Calculated properties

Compound; Space group; Method; Result; experimental value
Br2CuSe6; P-1; r²SCAN+rVV10; "electron mass 20° off the ab-plane normal 2.6 m_e; me* at 13° from [1−10] 3.8 m_e; effective electron mass at 30° to the a direction 14 m_e"; -
F8H2KRh; P-1; r²SCAN+rVV10; effective mass of electrons in the [1−10] direction 50 m_e; -
Ba3ClGaS4; Pnma; r²SCAN+rVV10; "electron mass parallel to the b-axis 0.70 m_e; electron effective mass along c 0.76 m_e; conduction-band effective mass along a 0.78 m_e"; -
CsLi2Se4Ta; Ama2; r²SCAN+rVV10; "electron effective mass along c 1.3 m_e; conduction-band effective mass along a 2.3 m_e; electron mass parallel to the b-axis 3.9 m_e"; -
Tl4TmY3S8; R-3m; r²SCAN+rVV10; "effective mass of conduction electrons within the a–b plane 1.1 m_e; electron effective mass along c 0.65 m_e"; -
AgLaSe2; Cc; r²SCAN+rVV10; "electron mass 9° off the ab-plane normal 0.28 m_e; effective electron mass at 9° to the a direction 0.49 m_e; electron mass parallel to the b-axis 0.60 m_e"; -
Li2PuRb2Se4; C2/m; r²SCAN+rVV10; electron mass parallel to the b-axis 2.2 m_e; -
CdO; P3m1; r2SCAN; "effective mass of conduction electrons within the a–b plane 0.058 m_e; electron effective mass along c 0.079 m_e"; CdO (Fm-3m): electron mass = 0.3 m_e
BiCo3O8; C2/m; r²SCAN+U; "electron effective mass m* along a direction tilted 7° from the reciprocal axis a* 1.2 m_e; effective electron mass at 7° to the c direction 1.6 m_e; electron mass parallel to the b-axis 1.7 m_e"; -
V2OF7; Cm; r²SCAN+U+rVV10; "electron effective mass perpendicular to the bc plane 3.7 m_e; electron mass parallel to the b-axis 40 m_e"; -
C12H11N5O2S; Pc; r²SCAN+rVV10; "effective electron mass at 3° to the a direction 4.2 m_e; electron mass 3° off the ab-plane normal 7.1 m_e"; -
zabuyelite (Li2CO3); C2/c; r2SCAN; "electron mass parallel to the b-axis 1.2 m_e; electron mass 7° off the ab-plane normal 1.6 m_e; effective electron mass at 7° to the a direction 6.8 m_e"; -
SmAg(C2O4)(SO4)·2H2O; P2_1/c; r²SCAN+rVV10; "electron mass 2° off the ab-plane normal 1.8 m_e; effective electron mass at 2° to the a direction 11 m_e"; -
Ni2RaS4; P2_1/m; r2SCAN; "effective electron mass at 2° to the a direction 0.98 m_e; electron mass parallel to the b-axis 1.5 m_e; electron mass 2° off the ab-plane normal 2.4 m_e"; -
AlH6K2Li; R-3m; r2SCAN; "effective mass of conduction electrons within the a–b plane 0.41 m_e; electron effective mass along c 0.61 m_e"; -
BNaO3Ra; C2/m; r2SCAN; "electron mass 3° off the ab-plane normal 0.27 m_e; effective electron mass at 3° to the a direction 0.58 m_e; electron mass parallel to the b-axis 0.63 m_e"; -